DFT results

PET-MAD-S 1.6+D3(BJ) (machine-learned potential) run on trigonal RaSb2O6 in #162 (remark: without LO-TO splitting) finished: ω_max(Γ) = 640 cm⁻¹
DFT (r2SCAN) run on MgCu2In in P63/mmc finished: a = 4.386 Å, length of lattice vector c = 7.905 Å
rev-vdW-DF2 run on TaNbMoP3 in Amm2 finished: electronic density of states near the Fermi level (within about 0.2 eV) = 0.315 states/eV per atom
rev-vdW-DF2 run on SnGeSSe in Pm, neutral S vacancy (site 4 of 4), 32-atom cell finished: average outward relaxation of the first-neighbor shell around the defect = 0.159 Å, largest atomic shift in the host crystal = 0.904 Å
MS1 run on HfZr2NbS8 in C2/m, sheet, 2 layers finished: vacuum work function = 5.46 eV
HSE03 run on Ba3Zn2P4 in C2/m, (010) surface, 6.5 Å film (remark: doubtful: the cells may differ in a second way, such as a distortion that only some of them made, so their differences needn't come from the stated change) finished: electron affinity χ = 2.84 eV
DFT (r2SCAN) run on tetragonal Y5RuCu4(110) in #123, 9.6 Å thick film finished: vacuum work function = 3.38 eV
DFT (r2SCAN) run on rhombohedral ordered In0.75Al0.25P0.875Sb0.125 in #160, neutral indium monovacancy (V_In) (site 6 of 6), 48-atom supercell (remark: doubtful: the moment doesn't fit the electron count, so bands are partly filled on this k-mesh) finished: net spin magnetization integrated over the cell = 1.75 μB, maximum atom-resolved spin moment = 0.493 μB
HISS run on In5Al2Sb7 in P1 finished: computed max. energy gap near EF = 1.006 eV, computed highest occupied to lowest unoccupied eigenvalue gap = 1.006 eV
DFT (r2SCAN) run on tetragonal Zr4N5(100) in #87, 3.6 Å thick film finished: average nearest-neighbor distance = 2.043 Å, film thickness t from the outermost nuclear positions = 3.124 Å, minimum atomic pair distance r_min = 1.944 Å
DFT (LDA) run on monoclinic CaNi4Al8 in #12, neutral aluminum monovacancy (V_Al) (14-fold site), 26-atom supercell finished: electronic density of states near the Fermi level (within about 0.4 eV) = 0.390 states/eV per atom
DFT (r2SCAN) run on triclinic Hf2TiPd2Ni2Sb4 in #1, cobalt on the nickel site (Co_Ni) (site 1 of 2), 1 in every 6 substituted finished: substitution energy E_sub = 0.45 eV